Simulation summary

Crystal & Space group & System & Method & Result \\
\hline
K$_{2}$CdSnCl$_{6}$ & R3 & in the K$_{2}$CdSnBr$_{6}$ lattice & GW (G0W0@r²SCAN) & computed E$_{gap}$ 4.44 eV \\
SnGeS$_{3}$ & P2$_{1}$/c & - & r²SCAN+rVV10 & m$_{e}$* 1.04 m_0 \\
C$_{12}$H$_{8}$N$_{2}$Te$_{4}$ & P$\bar{1}$ & - & r²SCAN & N(E) within ~0.4 eV of E$_{F}$ 0.086 states/eV per atom \\
Rb$_{2}$SrCaAsP & Pm & - & HSE06 & length of lattice vector a 7.890 Å; b 5.262 Å; c 10.52 Å; crystallographic density D$_{x}$ 3.075 g cm⁻³; ⟨d$_{NN}$⟩ 3.130 Å; cell angle beta (conventional cell) 90.15 ° \\
V$_{8}$Ta & I4/mmm & - & GGA-PBEsol & average volume per atom 13.5 Å³ per atom \\
SrMgZnSi$_{2}$ & P4$_{2}$/mmc & - & LDA & average volume per atom 19.6 Å³ per atom \\
NbWRu2Co2 & Imm2 & - & r²SCAN & length of lattice vector a 4.748 Å; b 5.100 Å; c 6.875 Å; crystallographic density D$_{x}$ 11.91 g cm⁻³; ⟨d$_{NN}$⟩ 2.534 Å \\
TiNbMo$_{5}$ & Fmm2 & uniaxial [010] strain of -1% & MACE-MPA-0 (machine-learned potential) & strain energy 1.068 meV atom⁻¹; σ (uniaxial, tension positive) -2.109 GPa \\